First-principles data

We ran scalar-relativistic PBE0 on a single gas-phase pair of neutral O and Nb atoms (lowest state found, impact parameter b = 0, vs. Ecm) (remark: not checked against measurements) and found that its classical turning point at 1000 eV is 0.4347 Å and its classical turning point at 3000 eV is 0.2835 Å.
When H interstitial in amorphous InGaZnO4 (cooling rate 270 K/ps) (site-averaged) is calculated with HSE06 (remark: a learned potential made the glass; not checked against measurements; the RPA puts such levels lower in energy), the position of the (+1/-1) defect level below the bottom of the conduction band (hydride centres only in the -1 state) is -0.79 eV.
We ran rev-vdW-DF2 on one aluminum atom on an unsupported, defect-free monolayer of 1H-NbS2 (at the saddle point for penetration through the sheet) and found that its distance from the sheet's mid-plane is 0.04 Å, its Bader charge on the Al atom is 2.13 e, its Hirshfeld magnetic moment of Al is 0.00 μB, its total spin moment of the cell is 0 μB, its d_min(Al–S) is 2.23 Å and its d_min(Al–Nb) is 2.72 Å.
We ran rev-vdW-DF2 on r²SCAN+rVV10 geometries on one Ne atom in organosilicate glass (SiCOH) with CH2 as a quarter of its bridges (modelled as Si32C16O48H32) (at one cell's bottleneck, in a ring of 9 Si, 3 C and 6 O atoms, centred 1 Å from the nearest atom of the undisturbed glass, closest contact Ne to H 2.08 Å) (remark: not checked against measurements; the glass is a bond-switching model) and found that its percolation barrier for permeation through the glass, measured from the free gas is 0.51 eV and its migration barrier from the lowest-energy site to the highest saddle point on the most favorable path through the glass is 0.59 eV.